DFT results

According to G0W0+BSE, trigonal Ba3Ga3Si2SbO14 [P321] has a lowest direct exciton binding energy of 1.005 eV, an optical gap (lowest bright exciton) of 5.163 eV, a reflectance R at λ = 589 nm of 7.934 % and a real part of the complex refractive index at 589 nm of 1.784. According to HSE06+BSE, SrHfF6 [R-3] has a lowest direct exciton binding energy of 3.323 eV, an optical gap (lowest bright exciton) of 6.696 eV and a RI at 589 nm (incl. excitons) of 1.444. According to HSE06+BSE, β-krypton(II) fluoride (at 1 gigapascals) has a lowest direct exciton binding energy of 4.588 eV and an optical gap (lowest bright exciton) of 4.514 eV. According to HSE06+BSE, trigonal C6H16ClN [P31c] (at 0.5 gigapascals) has a lowest direct exciton binding energy of 1.512 eV, an optical gap (lowest bright exciton) of 6.015 eV and a RI at 589 nm (incl. excitons) of 1.697.